Simulation summary

clean (111) surface of copper, N atom (bonded to 3 C, and to Cu of the surface) of intact adsorbed (3-dimethylaminopropyl)dimethylindium, adsorption density 1.14 nm⁻²; r2SCAN on r2SCAN+rVV10 geometries (remark: partly dissociated, with a bond stretched by over 18%; at best metastable, as a reacted form is lower); ground-state QTAIM charge of N -1.10 e; N Bader charge (core-hole state, incl. hole charge) -1.12 e; gain in QTAIM electron population of the adsorbate due to the core hole (exaggerates the charge transfer) 0.49
ordered Hf0.5Zr0.5O2 (space group Pc, No. 7), N-Ti pair (N_O–Ti_Hf), polar orthorhombic phase, Hf and Zr in alternate (001) planes, charge +3, on the O site with 2 Hf at 2.04 to 2.13 Å and 1 Zr at 2.17 Å, atom: N with 2 O at 1.45 Å, 1 Ti at 1.98 Å and 1 Hf at 2.35 Å, part of the defect; DFT-r2SCAN; N Bader charge q (ground state) -0.20 e
h-boron nitride (space group P6_3/mmc, No. 194), Be-vacancy pair (Be_B–V_N), at the experimental lattice parameters, charge state +2; DFT-r2SCAN; N Bader charge (one atom, 2.7 Å from the defect center) -2.24 e; N Bader charge averaged over 2 atoms located 3.0 Å from the center of the defect -2.24 e; B Bader charge averaged over 2 atoms located 3.0 Å from the center of the defect 2.22 e; B Bader charge (one atom, 3.2 Å from the defect center) 2.22 e; N Bader charge (one atom, 3.2 Å from the defect center) -2.29 e; N Bader charge (one atom, 3.3 Å from the defect center) -2.21 e
amorphous SiO2 with 4.1 Si-CH3 per nm², N atom (bonded to O and Si of the surface) of adsorbed atomic N, coverage 0.69 per nm²; r2SCAN on r2SCAN+rVV10 geometries (remark: one small patch, and a learned potential made the glass; at best metastable, as a reacted form is lower; a bond of the surface opens); ground-state QTAIM charge of N -0.64 e; on-site spin magnetic moment μ_s of N (ground state, no core hole) 0.53 μ_B